Crystal & Space group & System & Method & Remark & Defect level E(+2/+1) − Ev in the most stable orientation, uniaxially stressed along [100] to +1% strain [eV] \\
\hline
rhombohedral lanthanum aluminate & R-3c & defect pair of a lanthanum vacancy and nitrogen substituting for oxygen (VLa–NO), lowest-energy structure taken separately for each charge & DFT-HSE06 & rough, as the host's stress is far from linear; the supercell may bias an open shell's anisotropy; its two charges lie on unlike sites or axes; it may have changed its form; not checked against measurements & 1.409 \\